First-principles data

| Compound | Symmetry | Case | Functional | Remark | Result |
|---|---|---|---|---|---|
| tetragonal ZrSi₃C₄ | #115 | - | GFN1-xTB (tight binding) | - | lowest ω_opt(Γ) (< 0 if imaginary) 97.59 cm^-1 |
| tetragonal Ta₅Fe | #123 | (100) in-plane biaxial strain of +1.2% | DFT-PBEsol | - | lowest ω_opt(Γ) (< 0 if imaginary) 62.14 cm^-1 |
| tetragonal BaCdGaGe₂ | #119 | - | DFT-PBEsol | - | DOS within ~0.2 eV of E_F 0.446 states/eV per atom; elastic stiffness c11 60.05 GPa; elastic stiffness c12 44.03 GPa; elastic stiffness c13 55.27 GPa; elastic stiffness c33 44.91 GPa; elastic stiffness c44 -3.24 GPa |
| orthorhombic ZnBiI | #63 | - | MACE-MPA-0+D3(BJ) (machine-learned potential) | - | volume 34.3 Å³/atom |
| tetragonal TaIrPtNi | #119 | - | MACE-MPA-0 (machine-learned potential) | - | elastic stiffness c44 139.1 GPa; VRH Poisson's ratio 0.313; v_L (polycrystal) 4.962 km s⁻¹; polycrystalline transverse sound velocity 2.591 km s⁻¹; Θ_D (elastic) 353.2 K |
| LiAgIn2Se4 | I-4 | - | DFT-HSE06 | - | density ρ 5.016 g cm⁻³; average nearest-neighbor distance 2.589 Å; unit cell dimension a 6.091 Å; unit-cell parameter c 11.78 Å; average distance from Se to its 4 nearest neighbors 2.610 Å |
| trigonal HfV₂Rh₉ | #164 | - | vdW-DF | - | calculated band gap 0.00 eV |
| orthorhombic Hg₂Cd₃SSe₄ | #44 | - | PET-OMat-S (machine-learned potential) | - | lowest ω_opt(Γ) (< 0 if imaginary) 22.80 cm^-1 |
| tetragonal Sr₄As₂N | #139 | keeping the Sr₄Au₂N lattice | HISS | - | calculated band gap 0.00 eV |
| monoclinic Mg₂Hg₄TeSe₅ | #8 | - | PET-OMat-S (machine-learned potential) | - | Voigt–Reuss–Hill shear modulus 14.11 GPa; Young's modulus (Voigt–Reuss–Hill average) 37.92 GPa; frequency of the highest optical mode at Γ in the computed cell 270.7 cm^-1; ΔH_mix relative to MgHg₂Te₃ (Imm2) and MgHg₂Se₃ (Imm2) 12.39 meV/atom; VRH Poisson's ratio 0.344; v_L (polycrystal) 3.084 km s⁻¹ |
| rhombohedral KIrS₂ | #160 | - | PET-OMAD-S+D3(BJ) (machine-learned potential) | - | bulk modulus B_0 83 GPa |
| TiZrMo2Si2 | I4mm | - | DFT-PBEsol | - | calculated band gap 0.00 eV |
| cubic Ba₂AgSb | #225 | - | DFT-HSE06 | - | calculated band gap 0.49 eV |
| tetragonal Ta₂RhNiCu₂Al₂ | #115 | - | PET-OMat-S (machine-learned potential) | without LO-TO splitting | highest optical phonon frequency at Γ 302 cm^-1 |
| tetragonal LaCuSb | #109 | - | DFT-PBEsol | - | (ρλ)_ab 18.72 10⁻¹⁶ Ω m²; out-of-plane (c-axis) ρλ product 27.51 10⁻¹⁶ Ω m²; VRH Poisson's ratio 0.254; v_L (polycrystal) 4.445 km s⁻¹; polycrystalline transverse sound velocity 2.554 km s⁻¹; Θ_D (elastic) 293.1 K |
| orthorhombic B₅N₃PAs | #44 | (100) in-plane biaxial strain of +4.5% | DFT-PBEsol | - | volume 8.8 Å³/atom |
| AlBiS2 | P2/c | - | DFT-PBEsol | without LO-TO splitting | highest optical phonon frequency at Γ 414 cm^-1 |
| monoclinic Sb₂AsS₂ | #12 | at 2 GPa | DFT (LDA) | - | DOS within ~0.2 eV of E_F 0.042 states/eV per atom |
| trigonal LiLaSe₂ | #164 | - | DFT (LDA) | - | effective mass of electrons 0.69 m_0 |
| tetragonal Tl₄Cu₃AgS₄ | #121 | - | rVV10 | doubtful: the cell and its end members may not have kept one structure | ΔH_mix relative to TlCuS (P4/nmm) and TlAgS (P4/nmm) 17.20 meV/atom |
| cubic Cs₂LiSb | #216 | - | DFT-PBEsol | doubtful: the cell is unstable against strain in DFT | elastic stiffness c11 28.00 GPa; elastic stiffness c12 11.15 GPa; elastic stiffness c44 -17.31 GPa |
| rhombohedral Li₂Zn₂PSb | #160 | - | RPA@r2SCAN | doubtful: it includes the strain energy of another functional's geometry | E_form -0.51 eV per atom |
| trigonal La₃Ag₂Al | #164 | - | DFT-r2SCAN | - | DOS within ~0.2 eV of E_F 0.938 states/eV per atom; directionally averaged bare plasma frequency 2.756 eV; ħω_p,ab 2.732 eV; unscreened plasma frequency along c 2.802 eV; ρ_0λ averaged over transport directions 22.17 10⁻¹⁶ Ω m²; (ρλ)_ab 22.89 10⁻¹⁶ Ω m² |
| orthorhombic Hf₂MoN₃ | #71 | - | DFT-r2SCAN | without LO-TO splitting | highest optical phonon frequency at Γ 563 cm^-1 |